Simulation summary

Compound; System; Functional; Remark; Charge state of lowest formation energy over the whole Si band gap [e]
a regular Si atom (as a self-trapping site) near the interface of SiO2 on Si(001) (model 4); 2.9 Å into the amorphous SiO2 from interface 1, at a site bonded to 4 O; TASK; "one site in one model; shallow levels aren't counted"; 0.00